At the r²SCAN level, FeCu$_3$O$_6$ (Cmmm) shows a mean spins with what they induce (Fe) of 4.68 μB.
According to r²SCAN, Ce$_3$LiSiS$_7$ (P6$_3$) has an energy of formation of -1.96 eV per atom.